First-principles data

## RbRhTe3 (P63/mmc)
r²SCAN+rVV10 results
volume per atom: 31 A^3/atom